Computed values

We ran DFT-HSE06 on Li₂O₄Rb₂Th [C2/m, monoclinic] and found that its calculated bandgap is 5.1 eV.